First-principles data

r2SCAN predicts that FeNiRh₄Ga₂ (P4/mmm, No. 123) has an interband ε2 at 3 eV of 16 and an interband ε2 at 5 eV of 5.9.
r2SCAN gives LaNi₄P₂ (P4₂/mnm, No. 136) an interband ε2 at 0.5 eV of 74, an interband ε2 at 0.75 eV of 42, an interband ε2 at 1 eV of 27, an interband ε2 at 1.25 eV of 24, an interband ε2 at 1.5 eV of 22 and an interband ε2 at 2 eV of 17.
r2SCAN gives Ca₃PtAl₃ (C2/m, No. 12) an interband ε2 at 0.5 eV of 57, an interband ε2 at 0.75 eV of 37, an interband ε2 at 1 eV of 28, an interband ε2 at 1.25 eV of 21, an interband ε2 at 1.5 eV of 23 and an interband ε2 at 2 eV of 12.
r2SCAN gives FePd₂ (Immm, No. 71) an interband ε2 at 3 eV of 14 and an interband ε2 at 5 eV of 5.4.